DFT results

compound & symmetry & method & atomic volume [Å³ per atom] \\
\hline
Na2BeSnP2 & P3m1 & r²SCAN & 21 \\